DFT results

Within HISS, an O vacancy with 2 Al in place of 2 Hf beside it near the interface of monoclinic HfO2(001) on amorphous SiO2 (0.7 Å from interface 1 in m-HfO2) (remark: one site in one model; shallow levels aren't counted) is found to have a lowest-formation-energy charge state at the VBM of monoclinic HfO2 of 2 e and a stable charge state for a Fermi level at the conduction band bottom of monoclinic HfO2 of -2 e.